compound & space group & system & method & remark & initial-state component of the Mo 3d XPS chemical shift, referenced to molybdenum substituting for indium in the +3 charge state [eV] \\
\hline
bixbyite In2O3 & Ia-3, No. 206 & O–Mo complex (O_{i}–Mo_{In}), charge +1, on the In site with 6 O at 2.13 to 2.23 Å, atom: Mo with 7 O at 1.80 to 2.41 Å, part of the defect & r2SCAN ΔSCF & such values missed their lab check, which had only other elements & -0.79 \\